crystal & system & method & remark & ΔE$_{seg}$ for the most stable segregation site, bulk Cu substitutional reference (negative = attractive) [eV] \\
\hline
Pb at the Σ5 (310)[001] symmetric tilt grain boundary in fcc Cu & one solute atom per 0.81 nm² & RPBE & the same calculation in r2SCAN missed its lab check & -1.22 \\